Computed values

Crystal & Case & Theory & Remark & Isotropic hyperfine parameter a for ²⁷Al [MHz] & Axial hyperfine coupling constant b of ²⁷Al with A∥ = a + 2b [MHz] \\
\hline
alpha-Al2O3 & oxygen vacancy defect (Vac(O)), charge -1, spin 1/2, about C1 symmetry, nucleus: Al with 5 O at 1.83 to 2.05 Å, 3.61 Å from the atom with the most spin & r2SCAN on HSE06 geometries & this charge is never the stable one; the isotropic part lacks core polarization & 527 & 22.8 \\
wurtzite AlN & vacancy-carbon pair (Vac(N)–C(N)), charge +3, spin 1/2, about Cs symmetry, nucleus: Al with 3 N at 1.87 to 1.88 Å and 1 C at 2.08 Å, 2.08 Å from the atom with the most spin, mean of 2 alike & HSE06 hybrid DFT & the isotropic part lacks core polarization & 16.2 & 11.9 \\